Calculated properties

the dissociation step *CCHCHCCHC → *CCHCHC + *CHC on I/Rh(111) with 3.0 I atoms per nm² already on the surface (1.01 nm² surface supercell) was studied in harmonic transition-state theory on rev-vdW-DF2 (remark: this method missed its lab check on clean surfaces' barriers), where its log10 of the forward rate constant in s⁻¹ (200 °C) equals -2.5, its log10 of the forward rate constant in s⁻¹ (300 °C) equals 0.3, its log10 of the forward rate constant in s⁻¹ (400 °C) equals 2.2 and its log10 of the backward rate constant in s⁻¹ (300 °C, per site at unit coverages) equals 0.3. CH3C(CH)C(CH2)CH3(a) → CH3C(C)C(CH2)CH3(a) + H(a) on the Ru(10-15) facet was studied in harmonic transition-state theory on rev-vdW-DF2 (remark: this method missed its lab check on barriers), where its log10 of the forward rate constant in s⁻¹ (200 °C) equals 11.9, its log10 of the forward rate constant in s⁻¹ (300 °C) equals 12.2, its log10 of the forward rate constant in s⁻¹ (400 °C) equals 12.4 and its log10 of the backward rate constant in s⁻¹ (300 °C, per site at unit coverages) equals 4.8. Within harmonic transition-state theory on r2SCAN+rVV10//rev-vdW-DF2, decomposition of adsorbed SiH3CH3 to adsorbed CH3 and adsorbed SiH3 on the Mo(110) surface (remark: the same calculation in rev-vdW-DF2 missed its lab check on barriers; it probably has a faster way to split) is found to have a log10 of the forward rate constant in s⁻¹ (200 °C) of 7.9, a log10 of the forward rate constant in s⁻¹ (300 °C) of 8.9, a log10 of the forward rate constant in s⁻¹ (400 °C) of 9.5, a log10 of the backward rate constant in s⁻¹ (300 °C, per site at unit coverages) of 3.0 and a log10 of the reaction probability per collision from the gas (300 °C) of 0.0. the reaction TiCl* + H* → Ti* + HCl* on Si-terminated C54-TiSi2(111) was studied in harmonic transition-state theory on RPBE//rev-vdW-DF2, where its log10 of the forward rate constant in s⁻¹ (200 °C, per site at unit coverages) equals -10.8, its log10 of the forward rate constant in s⁻¹ (300 °C, per site at unit coverages) equals -6.6, its log10 of the forward rate constant in s⁻¹ (400 °C, per site at unit coverages) equals -3.7 and its log10 of the backward rate constant in s⁻¹ (300 °C, per site at unit coverages) equals 10.3. OCHC(O)O(a) → CHC(O)O(a) + O(a) on the Cu(111) facet was studied in harmonic transition-state theory on rev-vdW-DF2 (remark: this method missed its lab check on barriers), where its log10 of the forward rate constant in s⁻¹ (200 °C) equals -6.9, its log10 of the forward rate constant in s⁻¹ (300 °C) equals -3.6, its log10 of the forward rate constant in s⁻¹ (400 °C) equals -1.3 and its log10 of the backward rate constant in s⁻¹ (300 °C, per site at unit coverages) equals 5.5. Within harmonic transition-state theory on optB88-vdW//rev-vdW-DF2, the reaction CH3N(CH)CH2* → CH3N(C)CH2* + H* on Ir(111) (remark: the same calculation in rev-vdW-DF2 missed its lab check on barriers) is found to have a log10 of the forward rate constant in s⁻¹ (200 °C) of 5.8, a log10 of the forward rate constant in s⁻¹ (300 °C) of 7.2, a log10 of the forward rate constant in s⁻¹ (400 °C) of 8.2 and a log10 of the backward rate constant in s⁻¹ (300 °C, per site at unit coverages) of 6.8. Within harmonic transition-state theory on optB88-vdW//rev-vdW-DF2, the reaction MoH2* + H* → MoH* + H2* on Si-terminated hexagonal MoSi2(10-11) (remark: the same calculation in rev-vdW-DF2 missed its lab check on barriers; the surface itself rearranges; an adsorbed atom has sunk below the surface; the saddle is only one stage's, and another may be higher; DFT didn't follow the whole path) is found to have a log10 of the forward rate constant in s⁻¹ (200 °C, per site at unit coverages) of 5.1, a log10 of the forward rate constant in s⁻¹ (300 °C, per site at unit coverages) of 6.6 and a log10 of the forward rate constant in s⁻¹ (400 °C, per site at unit coverages) of 7.7. Within harmonic transition-state theory on optB88-vdW//rev-vdW-DF2, AlClI3* → AlClI2* + I* on Al/Sc-terminated Al3Sc(111) (remark: the same calculation in rev-vdW-DF2 missed its lab check on barriers; further bonds break past the saddle) is found to have a log10 of the forward rate constant in s⁻¹ (200 °C) of 9.8, a log10 of the forward rate constant in s⁻¹ (300 °C) of 10.2, a log10 of the forward rate constant in s⁻¹ (400 °C) of 10.5 and a log10 of the backward rate constant in s⁻¹ (300 °C, per site at unit coverages) of 3.2. Within harmonic transition-state theory on rev-vdW-DF2, the reaction Al(N(CH3)2)* → Al* + N(CH3)2* on Al-terminated RuAl(100) (remark: this method missed its lab check on barriers) is found to have a log10 of the forward rate constant in s⁻¹ (200 °C) of 4.3, a log10 of the forward rate constant in s⁻¹ (300 °C) of 5.9, a log10 of the forward rate constant in s⁻¹ (400 °C) of 7.0 and a log10 of the backward rate constant in s⁻¹ (300 °C, per site at unit coverages) of 9.6. loss of one H atom from adsorbed AlH2Cl to the surface, forming AlHCl* and H*, on Al-terminated Al3Ti(110) was studied in harmonic transition-state theory on r2SCAN+rVV10//rev-vdW-DF2 (remark: the same calculation in rev-vdW-DF2 missed its lab check on barriers), where its log10 of the forward rate constant in s⁻¹ (200 °C) equals 9.4, its log10 of the forward rate constant in s⁻¹ (300 °C) equals 10.1, its log10 of the forward rate constant in s⁻¹ (400 °C) equals 10.6, its log10 of the backward rate constant in s⁻¹ (300 °C, per site at unit coverages) equals 10.3 and its log10 of the reaction probability per collision from the gas (300 °C) equals 0.0. Within harmonic transition-state theory on r2SCAN+rVV10//rev-vdW-DF2, the reaction AlH(CH2CHCH2)* → AlH* + CH2CHCH2* on Al/Ni-terminated NiAl(110) (remark: the same calculation in rev-vdW-DF2 missed its lab check on barriers) is found to have a log10 of the forward rate constant in s⁻¹ (200 °C) of 5.0, a log10 of the forward rate constant in s⁻¹ (300 °C) of 6.2, a log10 of the forward rate constant in s⁻¹ (400 °C) of 7.0 and a log10 of the backward rate constant in s⁻¹ (300 °C, per site at unit coverages) of 9.9. Within harmonic transition-state theory on r2SCAN+rVV10//rev-vdW-DF2, the reaction CH3C(C)CH2* → CH3C(C)CH* + H* on Al/Co-terminated CoAl(110) (remark: the same calculation in rev-vdW-DF2 missed its lab check on barriers; the slab's lower magnetic state isn't used) is found to have a log10 of the forward rate constant in s⁻¹ (200 °C) of 5.9, a log10 of the forward rate constant in s⁻¹ (300 °C) of 7.1, a log10 of the forward rate constant in s⁻¹ (400 °C) of 8.0 and a log10 of the backward rate constant in s⁻¹ (300 °C, per site at unit coverages) of 5.2. the surface reaction AlH(CH3)F* → AlH(CH3)* + F* on the Al-terminated γ-TiAl(110) surface was studied in harmonic transition-state theory on r2SCAN+rVV10//rev-vdW-DF2 (remark: the same calculation in rev-vdW-DF2 missed its lab check on barriers; the slab's lower magnetic state isn't used), where its log10 of the forward rate constant in s⁻¹ (200 °C) equals 6.7, its log10 of the forward rate constant in s⁻¹ (300 °C) equals 7.8, its log10 of the forward rate constant in s⁻¹ (400 °C) equals 8.5, its log10 of the backward rate constant in s⁻¹ (300 °C, per site at unit coverages) equals 11.4 and its log10 of the reaction probability per collision from the gas (300 °C) equals 0.0. Within harmonic transition-state theory on rev-vdW-DF2, decomposition of adsorbed Ir(CH2CHCH2)(CO) to adsorbed Ir(CH2CHCH2) and adsorbed CO on Al/Ir-terminated IrAl(110) (remark: this method missed its lab check on barriers) is found to have a log10 of the forward rate constant in s⁻¹ (200 °C) of 6.0, a log10 of the forward rate constant in s⁻¹ (300 °C) of 7.1, a log10 of the forward rate constant in s⁻¹ (400 °C) of 7.9 and a log10 of the backward rate constant in s⁻¹ (300 °C, per site at unit coverages) of 7.1. decomposition of adsorbed CCCC to adsorbed CCC and adsorbed atomic carbon on Al-terminated Al3Ta(110) was studied in harmonic transition-state theory on optB88-vdW//rev-vdW-DF2 (remark: the same calculation in rev-vdW-DF2 missed its lab check on barriers), where its log10 of the forward rate constant in s⁻¹ (200 °C) equals -2.2, its log10 of the forward rate constant in s⁻¹ (300 °C) equals 0.6, its log10 of the forward rate constant in s⁻¹ (400 °C) equals 2.6 and its log10 of the backward rate constant in s⁻¹ (300 °C, per site at unit coverages) equals -4.9.